Computed values

Crystal  Symmetry  Functional  Result
Ga2Li2O5Zn  Cm  a calculation of effective masses (r²SCAN on HSE06's structure, without spin-orbit coupling)  magnitude of the exchange splitting of the conduction band edge 0.00 eV; interband spacing to the next-higher band at the electron band edge 1.54 eV; minimum splitting between the top two valence bands near the VBM 0.01 eV; smallest principal effective mass of holes 1.23 m_e; abs(Ev↑ − Ev↓) 0.00 eV; energy separation between the highest and second-highest valence bands at the VBM k-point 0.08 eV
GeLi2N2O2Si  Pmn2_1  a calculation of effective masses (r²SCAN on HSE06's structure, without spin-orbit coupling)  magnitude of the exchange splitting of the conduction band edge 0.00 eV; interband spacing to the next-higher band at the electron band edge 1.60 eV; minimum splitting between the top two valence bands near the VBM 0.57 eV; smallest principal effective mass of holes 0.56 m_e; abs(Ev↑ − Ev↓) 0.00 eV; energy separation between the highest and second-highest valence bands at the VBM k-point 0.72 eV
ordered ZnSe0.875S0.125  F-43m  a calculation of effective masses (r²SCAN on HSE06's structure, without spin-orbit coupling)  magnitude of the exchange splitting of the conduction band edge 0.00 eV; interband spacing to the next-higher band at the electron band edge 1.16 eV; minimum splitting between the top two valence bands near the VBM 0.00 eV; smallest principal effective mass of holes 0.68 m_e; highest hole effective mass in any crystal direction 0.68 m_e; abs(Ev↑ − Ev↓) 0.00 eV
InMg2N4P  Pmn2_1  a calculation of effective masses (r²SCAN on HSE06's structure, without spin-orbit coupling)  magnitude of the exchange splitting of the conduction band edge 0.00 eV; interband spacing to the next-higher band at the electron band edge 1.52 eV; minimum splitting between the top two valence bands near the VBM 0.41 eV; smallest principal effective mass of holes 0.84 m_e; highest hole effective mass in any crystal direction 8.17 m_e; abs(Ev↑ − Ev↓) 0.00 eV